DFT results

Task: estimate the RPBE//rev-vdW-DF2 result for adsorbed Hf(HCl)(NH2)Cl2 on Hf/N-terminated HfN(100) (remark: the same calculation in rev-vdW-DF2 missed its lab check; the program warned about an electronic state).
Answer: formation energy relative to Hf(s), HCl(g), NH3(g) and H2(g) -4.56 eV

Task: estimate the optB88-vdW//rev-vdW-DF2 result for adsorbed NH on Co/Si-terminated CoSi(100) (remark: the same calculation in rev-vdW-DF2 missed its lab check).
Answer: formation energy w.r.t. NH3(g) + H2(g) -0.19 eV

Q: What does HISS give for F-doped amorphous In-Zn-O (one F_O, In:Zn = 1:3) (at an O site originally bonded to Zn at 1.96 Å, Zn at 1.96 Å, Zn at 1.99 Å, In at 2.18 Å, Fermi level at the conduction band minimum, against ½F2 and ½O2) (remark: a learned potential made the glass; not checked against measurements; one site in one model; may include the glass's own relaxation)?
A: The formation energy in charge state +1 is -0.88 eV and the formation energy in charge state -1 is 1.78 eV.

Q: What does optB88-vdW//rev-vdW-DF2 give for cyclic C(CH(CH)(CH2))CCHC(CH3)(O)CCH adsorbed on Ru(10-15) (remark: the same calculation in rev-vdW-DF2 missed its lab check)?
A: The E_f [CH4(g)/H2O(g)/H2(g) reference] is 8.94 eV.

Task: estimate the HISS result for an O vacancy near the interface of SiO2 on Si3N4 (1.5 Å into the amorphous SiO2 from interface 1, at a site bonded to 2 Si, Fermi level at the VBM of amorphous Si3N4, against O2 molecules) (remark: one site in one model; the carrier is trapped on other atoms nearby; not checked against measurements).
Answer: defect formation energy in charge state +1 5.96 eV

Task: estimate the optB88-vdW//rev-vdW-DF2 result for Ir(cyclo[CCH2CH2CHCHCH2CH2CH])(EtCp) adsorbed on Ir(211) (remark: the same calculation in rev-vdW-DF2 missed its lab check).
Answer: formation energy relative to Ir(s), CH4(g) and H2(g) 10.55 eV

Task: estimate the DD-PBE0 result for O interstitial in amorphous In-Zn-O (In:Zn = 1:2) (at a site where it rests at charge 0 as a peroxide ion, with O bonded to Zn at 2.04 Å, Zn at 2.05 Å, Zn at 2.11 Å, and O bonded to Zn at 2.01 Å, Zn at 2.02 Å, Fermi level at the conduction band minimum, against ½O2) (remark: a learned potential made the glass; not checked against measurements, and a related check on crystals missed; one site in one model).
Answer: formation energy in charge state 0 0.37 eV and formation energy in charge state -2 -0.68 eV

Task: estimate the r²SCAN+rVV10//rev-vdW-DF2 result for RuCl(CO) adsorbed on Al-terminated RuAl(100) precovered with 5.6 I per nm² (1.07 nm² cell) (remark: the same calculation in rev-vdW-DF2 missed its lab check on clean surfaces).
Answer: E_f [Ru(s)/CH4(g)/H2O(g)/HCl(g)/H2(g) references] 1.11 eV and adsorption energy difference from the bare surface (positive if weaker) 0.58 eV

Q: What does optB88-vdW//rev-vdW-DF2 give for Rh(cyclo[C(CH2)CHCHCHCH]) adsorbed on Rh(211) (remark: the same calculation in rev-vdW-DF2 missed its lab check)?
A: The formation energy relative to Rh(s), CH4(g) and H2(g) is 4.45 eV.

Q: What does HISS give for substitutional N at the O site in a-InGaZnO with In:Ga:Zn = 2:1:3 (at an O site originally bonded to Zn at 1.88 Å, Zn at 1.92 Å, In at 2.04 Å, Fermi level at the conduction band minimum, against ½N2 and ½O2) (remark: a learned potential made the glass; not checked against measurements, and a related check on crystals missed; one site in one model)?
A: The formation energy in charge state -1 is 4.20 eV.

Task: estimate the rev-vdW-DF2 result for SiHN(CH3)2 adsorbed on Si-terminated HfSi(210) (axes b < c < a) (remark: this method missed its lab check).
Answer: ΔEf [CH4(g)/NH3(g)/SiH4(g)/H2(g) reference] 0.12 eV

Task: estimate the rev-vdW-DF2 result for adsorbed SiH3 on the Si-terminated (011) facet of PtSi (axes chosen so that b < a < c) (remark: this method missed its lab check).
Answer: formation energy w.r.t. SiH4(g) + H2(g) -0.90 eV

Q: What does r²SCAN give for V_O defect in the interface region of a-SiO2 on a-InGaZnO4 (0.1 Å into the amorphous SiO2 from interface 2, at a site bonded to 2 In + 1 Si, Fermi level at the VBM of amorphous InGaZnO4, against O2 molecules) (remark: one site in one model; not checked against measurements)?
A: The defect formation energy in charge state +1 is 4.38 eV and the defect formation energy in charge state 0 is 4.85 eV.

Task: estimate the DD-PBE0 result for amorphous indium gallium zinc oxide (In:Ga:Zn = 1:3:2 in atomic ratio) with interstitial oxygen (at a site where it rests at charge 0 as a peroxide ion, with O bonded to Ga at 1.87 Å, Zn at 2.13 Å, In at 2.46 Å, and O bonded to In at 2.18 Å, In at 2.26 Å, Fermi level at the conduction band minimum, against ½O2) (remark: a learned potential made the glass; not checked against measurements, and a related check on crystals missed; one site in one model).
Answer: formation energy in charge state 0 0.73 eV and formation energy in charge state -2 -2.63 eV

Task: estimate the HISS result for amorphous indium gallium zinc oxide (In:Ga:Zn = 2:3:1 in atomic ratio) with interstitial chlorine (at a site where it rests at charge -1 as a chloride ion, with Cl bonded to In at 2.62 Å, Ga at 2.66 Å, In at 2.69 Å, In at 2.72 Å, Fermi level at the conduction band minimum, against ½Cl2) (remark: a learned potential made the glass; not checked against measurements; one site in one model).
Answer: formation energy in charge state -1 -1.45 eV

Task: estimate the optB88-vdW//rev-vdW-DF2 result for SiClCH3 adsorbed on C54-TiSi2(111) with Si termination (remark: the same calculation in rev-vdW-DF2 missed its lab check).
Answer: ΔEf [CH4(g)/SiH4(g)/HCl(g)/H2(g) reference] -1.11 eV

Task: estimate the optB88-vdW//rev-vdW-DF2 result for CH2OH adsorbed at the Ni-terminated (100) face of δ-Ni2Si, with axes b < a < c (remark: the same calculation in rev-vdW-DF2 missed its lab check).
Answer: E_f [CH4(g)/H2O(g)/H2(g) reference] 1.05 eV

Task: estimate the HISS result for substitutional Cl at the O site in a-InGaZnO with In:Ga:Zn = 5:1:3 (at an O site originally bonded to Ga at 1.79 Å, Zn at 1.88 Å, In at 2.10 Å, Fermi level at the conduction band minimum, against ½Cl2 and ½O2) (remark: a learned potential made the glass; not checked against measurements; one site in one model).
Answer: formation energy in charge state +1 2.44 eV and formation energy in charge state -1 3.96 eV

Q: What does optB88-vdW//rev-vdW-DF2 give for Mo(CH3C(CH2)(CH3)N)((CH3)3CN)(N(CH3)2)2 adsorbed on Si-terminated hexagonal MoSi2(10-11) (remark: the same calculation in rev-vdW-DF2 missed its lab check; some starts fell apart, so it may be short-lived)?
A: The formation energy relative to Mo(s), CH4(g), NH3(g) and H2(g) is 7.60 eV.

Q: What does RPBE//rev-vdW-DF2 give for iPr-amd adsorbed on Si-terminated NiSi2(111) (iPr-amd: N,N'-diisopropylacetamidinate) (remark: the same calculation in rev-vdW-DF2 missed its lab check)?
A: The E_f [CH4(g)/NH3(g)/H2(g) reference] is 8.53 eV.

Task: estimate the optB88-vdW//rev-vdW-DF2 result for Al(acac)I adsorbed on Al/Ir-terminated IrAl(110) (acac: acetylacetonate) (remark: the same calculation in rev-vdW-DF2 missed its lab check).
Answer: E_f [Al(s)/CH4(g)/H2O(g)/HI(g)/H2(g) references] -0.24 eV

Task: estimate the HISS result for F interstitial in amorphous In-Zn-O (In:Zn = 2:1) (mean over sites, Fermi level at the conduction band minimum, against ½F2) (remark: a learned potential made the glass; not checked against measurements).
Answer: formation energy in charge state -1 -3.47 eV

Q: What does optB88-vdW//rev-vdW-DF2 give for Mo(CH2CHCH2) adsorbed on the Mo(321) surface (remark: the same calculation in rev-vdW-DF2 missed its lab check)?
A: The formation energy relative to Mo(s), CH4(g) and H2(g) is 1.62 eV.

Task: estimate the r²SCAN+rVV10//rev-vdW-DF2 result for cyclo[CCHCHCHCH] adsorbed on RuSi(110) (CsCl structure) with mixed Ru/Si termination (remark: the same calculation in rev-vdW-DF2 missed its lab check).
Answer: formation energy w.r.t. CH4(g) + H2(g) 6.42 eV

Task: estimate the HSE result for O interstitial in amorphous In-Ga-O (In:Ga = 1:1) (at a site where it rests at charge 0 as a peroxide ion, with O bonded to Ga at 1.93 Å, Ga at 1.94 Å, and O bonded to Ga at 1.98 Å, In at 2.15 Å, Fermi level at the conduction band minimum, against ½O2) (remark: a learned potential made the glass; not checked against measurements, and a related check on crystals missed; a single hole may be bound too weakly; one site in one model; includes a lasting rearrangement of the glass).
Answer: formation energy in charge state -1 0.04 eV

Q: What does r²SCAN give for V_O defect in the interface region of a-HfO2 on a-InGaZnO4 (1.8 Å into the amorphous HfO2 from interface 1, at a site bonded to 3 Hf, Fermi level at the VBM of amorphous InGaZnO4, against O2 molecules) (remark: one site in one model; a lower structure may be missing; not checked against measurements)?
A: The defect formation energy in charge state +2 is -0.01 eV.

Q: What does RPBE//rev-vdW-DF2 give for Al(N(CH3)2)(CH3) adsorbate on Al3Sc(111) with mixed Al/Sc termination (remark: the same calculation in rev-vdW-DF2 missed its lab check)?
A: The formation energy relative to Al(s), CH4(g), NH3(g) and H2(g) is 2.14 eV.

Q: What does rev-vdW-DF2 give for AlH2(N(CH3)3) adsorbed on the W (110) facet (remark: this method missed its lab check; some starts fell apart, so it may be short-lived)?
A: The formation energy relative to Al(s), CH4(g), NH3(g) and H2(g) is -0.62 eV.

Task: estimate the optB88-vdW//rev-vdW-DF2 result for CH2 adsorbed on the CH3-precovered Al-terminated θ-CuAl2(001) surface (8.2 CH3/nm²) (1.46 nm² cell) (remark: the same calculation in rev-vdW-DF2 missed its lab check on clean surfaces; the surface itself rearranges; the layer rearranges into a higher form than its reference, and a lower one may exist).
Answer: formation energy w.r.t. CH4(g) + H2(g) 1.36 eV and adsorption energy difference from the bare surface (positive if weaker) 1.17 eV

Q: What does DD-PBE0 give for H interstitial in amorphous In-Ga-O (In:Ga = 1:5) (mean over sites, Fermi level at the conduction band minimum, against ½H2) (remark: a learned potential made the glass; not checked against measurements)?
A: The formation energy in charge state +1 is 0.29 eV and the DFE in charge state -1 (hydride only in charge state -1) is 0.32 eV.

Task: estimate the r²SCAN+rVV10//rev-vdW-DF2 result for Ti(CH3)I3 adsorbed at the Al-terminated γ-TiAl(110) surface (remark: the same calculation in rev-vdW-DF2 missed its lab check; the slab's lower magnetic state isn't used).
Answer: formation energy relative to Ti(s), CH4(g), HI(g) and H2(g) -5.45 eV

Task: estimate the rev-vdW-DF2 result for CNH2 adsorbed on Al/Rh-terminated RhAl(110) (remark: this method missed its lab check).
Answer: E_f [CH4(g)/NH3(g)/H2(g) reference] 1.45 eV